First-principles data

1. monoclinic tetraboron carbide (space group Cm), W interstitial: HSE06 distance from the W atom to its nearest neighbour, C (charge +2) 1.92 Å, distance from the W atom to its nearest neighbour, B (charge +1) 1.97 Å, distance from the W atom to its nearest neighbour, B (charge 0) 1.97 Å, distance from the W atom to its nearest neighbour, B (charge -1) 1.98 Å, distance from the W atom to its nearest neighbour, B (charge -2) 2.00 Å, distance from the W atom to its nearest neighbour, B (charge -3) 1.98 Å
2. 3C-SiC (space group F-43m), interstitial W: DD-RSH-CAM distance from the W atom to its nearest neighbour, C (charge +4) 1.82 Å, distance from the W atom to its nearest neighbour, C (charge +3) 1.91 Å, distance from the W atom to its nearest neighbour, C (charge +2) 1.83 Å, distance from the W atom to its nearest neighbour, C (charge +1) 1.81 Å, distance from the W atom to its nearest neighbour, C (charge 0) 1.81 Å